Simulation summary

Crystal & Space group & Method & Remark & Highest phonon wavenumber at q = 0 (without LO–TO splitting) [cm-1] \\
\hline
Co$_{5}$Pd & No. 164 & HSE & doubtful: the run may have ended in a false, metastable or unconverged electronic or spin state; without LO-TO splitting & 286 \\